Calculated properties

* ordered Rb2PdSe1.5S0.5 (Cm): r2SCAN+D3(BJ) (remark: doubtful: it includes the strain energy of another functional's geometry) mixing energy relative to Rb2PdS2 and Rb2PdSe2 in the Immm structure 3.924 meV/atom